Task: estimate the r2SCAN+rVV10 result for CsGdTeSe (P6_3mc).
Answer: average atomic basin volume of cesium from Bader analysis 38.7 Å³, average atomic basin volume of gadolinium from Bader analysis 18.5 Å³, average atomic basin volume of tellurium from Bader analysis 46.7 Å³ and average atomic basin volume of selenium from Bader analysis 39.4 Å³

Task: estimate the DFT (r2SCAN) result for intermetallic Ca2AgSn2 (C2/m).
Answer: compression modulus 49 GPa